| Crystal | Theory | d-band center εd (top-layer Mo, vs. EF) [eV] |
|---|---|---|
| Mo(110) under 1.5% of biaxial tension | r²SCAN+rVV10 | -0.20 |